Computed values

Task: estimate the HSE06 result for a carbon–fluorine defect pair (C_O–F_O) in bixbyite In2O3 [Ia-3] (charge 0, spin 1/2, about C1 symmetry, nucleus: In with 5 O at 2.15 to 2.33 Å and 1 C at 2.21 Å, 2.21 Å from the atom with the most spin) (remark: this charge is never the stable one; the isotropic part lacks core polarization).
Answer: isotropic ¹¹⁵In hyperfine coupling a 15.2 MHz and axial ¹¹⁵In hyperfine coupling b (A∥ = a + 2b) 15.6 MHz

Q: What does PBEsol on HSE06 geometries give for an indium–manganese defect pair (In_Ga–Mn_Ga) in GaN (charge +1, spin 3/2, about C1 symmetry, nucleus: In with 4 N at 2.09 to 2.16 Å, part of the defect, 3.21 Å from the atom with the most spin) (remark: the isotropic part lacks core polarization)?
A: The isotropic ¹¹⁵In hyperfine coupling a is 36.4 MHz and the axial ¹¹⁵In hyperfine coupling b (A∥ = a + 2b) is 2.12 MHz.

Task: estimate the DD-PBE0 on HSE06 geometries result for a nitrogen–nitrogen defect pair (N_O–N_O) in ZnGaInO4 [P2/m] (Ga and Zn ordered in rows, charge +2, spin 1, on the O site with 2 Ga and 2 Zn at a mean 1.99 Å and the O site with 3 In and 1 Zn at a mean 2.12 Å, about C1 symmetry, nucleus: In with 5 O at 2.08 to 2.31 Å and 1 N at 2.22 Å, 2.22 Å from the atom with the most spin) (remark: the ground state is unsure; the isotropic part lacks core polarization).
Answer: isotropic ¹¹⁵In hyperfine coupling a 208 MHz and axial ¹¹⁵In hyperfine coupling b (A∥ = a + 2b) 13.7 MHz

Q: What does r²SCAN on HSE06 geometries give for In on Ga's site next to a vacancy of Ga in beta-Ga2O3 [C2/m] (charge -1, spin 1, on the Ga site with 4 O at a mean 1.84 Å and the Ga site with 6 O at a mean 2.00 Å, about Cs symmetry, nucleus: In with 6 O at 2.08 to 2.23 Å, part of the defect, 3.51 Å from the atom with the most spin) (remark: the isotropic part lacks core polarization)?
A: The isotropic ¹¹⁵In hyperfine coupling a is -0.57 MHz and the axial ¹¹⁵In hyperfine coupling b (A∥ = a + 2b) is 0.16 MHz.